DFT results

orthorhombic WP2, point defect S_{P} (4-fold site), 1 out of 24 by DFT (PBEsol) → density of states within about 0.4 eV of the Fermi energy 0.181 states/eV per atom
SnO (space group Pmn21) by PBE+D3(BJ) → electron band mass 0.31 m_0
BiGaO3 (bismuth gallium oxide) (space group R3c), (11-20) facet, d_slab = 11.0 Å by MACE-MPA-0 (machine-learned potential) → surface energy σ 0.7 J/m2
CdInAlO4 (cadmium indium aluminum oxide) (space group R3m) by DFT (PBE) → θD from elastic constants 365.7 K
L10 NiFe(110) surface (space group P4/mmm), d_slab = 3.5 Å by DFT (PBEsol) → density of states within about 0.2 eV of the Fermi energy 0.986 states/eV per atom, electron spin polarization in an energy window around EF -65.30 %, maximum local spin moment 2.835 μ_B
InGaS3 (indium gallium sulfide) (space group Cc) by DFT (PBEsol) → volume 24 Å³ per atom
SnCdSeTe(11-20) surface (space group R3m), d_slab = 4.3 Å by DFT (PBEsol) → theoretical E_gap 1.4 eV
HfZrH4 (hafnium zirconium hydride) (space group C2/m) by DFT (LDA) (remark: doubtful: it includes the strain energy of another functional's geometry) → heat of formation -0.7 eV atom⁻¹
rock-salt YS(001) surface (space group Fm-3m), d_slab = 16.6 Å by LDA (VWN) → density of states within about 0.2 eV of the Fermi energy 0.412 states/eV per atom
hexagonal Na3Bi (space group P63/mmc), neutral Bi interstitial, 24-atom cell, Bi-rich by PET-OMat-S+D3(BJ) (machine-learned potential) (remark: doubtful: the cell, or its vacuum, may be too small for this result) → formation energy E_f 0.9 eV
HfSnSe4 (hafnium tin selenide) (space group Cm) by PBE+D3(BJ) → lattice parameter a 6.535 Å, unit-cell parameter b 3.777 Å, lattice parameter c 12.29 Å, ρ 6.711 g/cc, mean NN distance 2.695 Å, avg. distance from Se to its 3 NNs 2.696 Å
H2NiO2 (space group P-3m1), two-dimensional (2D) nanosheet, thickness of 2 layers by DFT (r2SCAN) → electron band mass 0.72 m_0